According to r²SCAN+rVV10, a suspended 7-cation-layer-thick membrane cut parallel to the (100) plane of polar orthorhombic HfO2 (Pmn2_1) (3.4 x 5.1 x 3.8 Å reference cell for hkl, uncovered surfaces) (remark: not checked against measurements; it may have no barrier to the lower form; only metastable; the k-mesh can miss a band edge) has an ionisation energy (mean of both faces) of 5.59 eV, an electron affinity (mean of both faces) of 1.99 eV and a calculated band gap (counting any surface states) of 3.60 eV.

According to one-shot HSE06 on r²SCAN+rVV10 orbitals and geometries, a freestanding (112)-oriented tetragonal Hf0.5Zr0.5O2 (P42/nmc) thin film with a thickness of 8 cation layers (indexed on a 3.6 × 3.6 × 5.2 Å cell, Hf and Zr in alternate planes, with 1 × (3 O replaced by 2 N) on each face per 37 Å² cell) (remark: not checked against measurements; it may have no barrier to the lower form; only metastable; the k-mesh can miss a band edge) has an ionisation energy (face with the higher vacuum level) of 6.06 eV, an ionisation energy (face with the lower vacuum level) of 5.98 eV, an electron affinity (face with the higher vacuum level) of 1.41 eV, an electron affinity (face with the lower vacuum level) of 1.33 eV and a calculated band gap (counting any surface states) of 4.65 eV.

At the r²SCAN+rVV10 level, an m-ZrO2 (001) slab in vacuum (P21/c, 8 cation layers) (per face and per 27 Å² cell: 2 O exchanged, each for 2 F) (remark: not checked against measurements; the k-mesh can miss a band edge) shows an ionisation energy (mean of both faces) of 9.40 eV, an electron affinity (mean of both faces) of 5.16 eV and a calculated band gap (counting any surface states) of 4.24 eV.